Compound; Space group; Case; Theory; Remark; Vacuum work function [eV]
ScNb2O6; P2_1/c; (001)-oriented surface, 5.7 Å thick film; PBEsol; -; 4.94
Be2Hf; P6/mmm; (11-20) surface, 5.6 Å film; LDA; -; 4.47
BaIn3Bi; I4mm; (100) surface, 7.3 Å film; PBEsol; doubtful: the cells may differ in a second way, such as a distortion that only some of them made, so their differences needn't come from the stated change; 3.61
YbAu2Si2; I4/mmm; (100)-oriented surface, 10.6 Å thick film; PBEsol+D3(BJ); -; 4.45
TiNb2Si6; C222; (001)-oriented surface, 6.6 Å thick film; PBEsol; -; 4.03
TaAgS2; P6_3/mmc; (10-10)-oriented surface, 8.5 Å thick film; r2SCAN+D3(BJ)-ATM; -; 4.32
HfFePtAl; F-43m; (110)-oriented surface, 8.7 Å thick film; mBEEF; -; 4.52
V3B3C; Cmcm; (001)-oriented surface, 7.4 Å thick film; HSEsol; -; 4.59
Pd4NiAl5; P4/mmm; (110)-oriented surface, 8.5 Å thick film; r2SCAN; -; 4.85
CaZnSn; -; (001) film, about 8 Å thick (on the ordered crystal's own axes); HSE06; doubtful: this k-mesh is coarse for a metal; 2.59
Ti5Ru3; P4/mmm; (110) surface, 4.3 Å film; LDA; -; 4.02
Pd2NiSb6; P-31m; (11-20)-oriented surface, 13.2 Å thick film; SCAN+rVV10; -; 4.74
Ir3Si2; P-3m1; (11-20) surface, 7.9 Å film; optB86b-vdW; -; 5.28
ZrAgAl; P63/mmc; (11-20) surface, 9.1 Å film; LDA; -; 4.59
NbTi2Sn2S10; C2/m; 2D form, 2 monolayers; MVS; doubtful: the cells may differ in a second way, such as a distortion that only some of them made, so their differences needn't come from the stated change; 6.04
HfTa5Mn6; Cmmm; (010) surface, 19.4 Å film; r2SCAN; doubtful; 4.73
FePt2Ni8; -; (100)-oriented film, around 12 Å in thickness, indices relative to the ordered structure's axes, outermost Pt exchanged for Pd; r2SCAN; -; 4.43
HfRhSi; Pnma; (010)-oriented surface, 7.8 Å thick film; r2SCAN; -; 4.44
CaPtGa2; -; (010)-oriented film, thickness ≈ 10 Å; r2SCAN; -; 2.78
Pt2Pd2Ni5; C2/m; (001) surface, 11.0 Å film; r2SCAN; -; 4.99
AgCuSb; P4/nmm; (100) surface, 12.5 Å film; PBEsol; -; 4.67
Cs2HgF6; Fm-3m; (110)-oriented surface, 6.4 Å thick film; r2SCAN; -; 7.45
Rh3Co7; Amm2; (110)-oriented surface, 7.8 Å thick film; r2SCAN; -; 4.51
ScBN2; C2/m; (001)-oriented surface, 9.8 Å thick film; rev-vdW-DF2; -; 4.97